Formula  Symmetry  Functional  Atomic volume [Å^3/atom]
monoclinic Hf2Ti3Ge4  P21/c  DFT-r2SCAN  17
tetragonal FeNiCu2  P4mm  DFT-r2SCAN  11
cubic Sr12Pd6Bi  Im-3  DFT-r2SCAN  35
orthorhombic Li3NbSe4  Pmn21  r2SCAN+rVV10  25
monoclinic Ni8Pt2Cu  C2/m  DFT-r2SCAN  12
monoclinic Au8Al2Sn  C2/m  DFT-r2SCAN  18
orthorhombic YHfAu6  Pmm2  DFT-r2SCAN  19
orthorhombic La2Nb3O8S2  Pnnm  DFT-r2SCAN  15
MgWRh6  P4/mmm  DFT-r2SCAN  14
Y12Co6Au  Im-3  DFT-r2SCAN  24
monoclinic C16H12O5Zn  P2/c  r2SCAN+rVV10  10
monoclinic Y2NiTiO6  P21/c  r2SCAN+U  11